* TiNb<sub>2</sub>Al<sub>9</sub> intermetallic (Fmmm, No. 69): HSE E<sub>f</sub> -0.49 eV/atom
* Ag2CdGeS2Se2 (Fmm2): r²SCAN ρ 5.242 g/cc, average nearest-neighbor distance 2.392 angstrom, a 8.023 angstrom, length of lattice vector b 8.248 angstrom, lattice parameter c 11.93 angstrom, mean distance between the germanium site and the 4 closest atoms 2.311 angstrom